| crystal | case | functional | remark | E_t − E_v (+2/+1), SnO [eV] | E_c − E(+2/+1), SnO [eV] | (+2/+1) charge transition level above the VBM of amorphous Al2O3 [eV] | conduction band minimum of amorphous Al2O3 minus the (+2/+1) charge transition level [eV] |
|---|---|---|---|---|---|---|---|
| near-interfacial O vacancy in the am-Al2O3/SnO(001) heterostructure | 7.6 Å into the SnO from interface 2, site bonded to 4 Sn | HSE06+D3(BJ) | one site in one model; one charge is only metastable; not converged with the cell's size; this method missed its lab check | -0.25 | 0.50 | 2.93 | 2.51 |